First-principles data

compound; symmetry; method; result
Mg4IrPt3; P4/mmm; DFT (r2SCAN); "unscreened Drude plasma energy 5.72 eV; smallest principal Drude plasma energy ħω_p 5.38 eV; energy of the lowest plasmon mode 16.10 eV; negative of the ratio of the real to the imaginary part of the permittivity at 633 nm 0.72; fraction of incident sunlight absorbed by an opaque specimen 30 %; visible light transmittance of a 10 nm film 25 %"
HfTiCoIr; F-43m; DFT (r2SCAN); "Hf 5d contribution to N(EF) in states per eV per Hf atom 0.44; Ti 3d contribution to N(EF) in states per eV per Ti atom 1.07; Co 3d contribution to N(EF) in states per eV per Co atom 0.18; Ir 5d contribution to N(EF) in states per eV per Ir atom 0.24"
LaMgGa3; Cmcm; DFT (r2SCAN); formation energy per atom -0.56 eV atom⁻¹
Bi2In6Au; P2/m, no. 10; r²SCAN+rVV10; "intensity reflection coefficient at 450 nm 68 %; intensity reflection coefficient at 550 nm 68 %; intensity reflection coefficient at 633 nm 69 %; intensity reflection coefficient at 650 nm 69 %"
AgCu7; P4/mmm, no. 123; DFT (r2SCAN); "unscreened Drude plasma energy 8.62 eV; negative of the ratio of the real to the imaginary part of the permittivity at 633 nm 1.4; fraction of incident sunlight absorbed by an opaque specimen 19 %; visible light transmittance of a 10 nm film 41 %; bandwidth of hyperbolic dispersion 0.00 eV; mean interband ε″ (800–2500 nm) 2.8"
Al9Pd3Sr2; C2/c, no. 15; DFT (r2SCAN); volume 18.0 Å³ per atom
Nb3Ba7O15; P1, no. 1; DFT (r2SCAN); "Nb–O nearest-neighbor distance 1.85 Å; Ba–O nearest-neighbor distance 2.54 Å"
RuNp3Rb2O12; P-1, no. 2; r²SCAN+U; "occupation n_4p per Rb atom 6.0; normalized first moment of the occupied Rb 4p projected density of states about the VBM -10.96 eV; occupation n_6d per Np atom 1.6; normalized first moment of the occupied Np 6d projected density of states about the VBM -4.76 eV; occupation n_5f per Np atom 3.6; normalized first moment of the occupied Np 5f projected density of states about the VBM -2.85 eV"
A15 Mo3Ge; -; DFT (r2SCAN); "mean Mo Bader volume 14.9 Å^3; mean Ge Bader volume 15.3 Å^3"
Sc4SbAsTe2; P2/m, no. 10; DFT (r2SCAN); "occupation n_4s per As atom 1.6; band center ε_4s − EF of occupied As states -11.58 eV; occupation n_4p per As atom 4.1; band center ε_4p − EF of occupied As states -3.47 eV; occupation n_5s per Te atom 1.7; band center ε_5s − EF of occupied Te states -12.47 eV"
Ga4ZnPt3Sr2; P-4m2, no. 115; DFT (r2SCAN); "unscreened Drude plasma energy 4.85 eV; smallest principal Drude plasma energy ħω_p 3.43 eV; energy of the lowest plasmon mode 12.61 eV; negative of the ratio of the real to the imaginary part of the permittivity at 633 nm 0.63; fraction of incident sunlight absorbed by an opaque specimen 32 %; visible light transmittance of a 10 nm film 30 %"
Ca2TiVO6; C2/m; r²SCAN+U; "occupation n_3d per Ti atom 1.9; normalized first moment of the occupied Ti 3d projected density of states about the VBM -4.51 eV; occupation n_3d per V atom 2.9; normalized first moment of the occupied V 3d projected density of states about the VBM -3.79 eV; occupation n_2p per O atom 5.1; normalized first moment of the occupied O 2p projected density of states about the VBM -3.55 eV"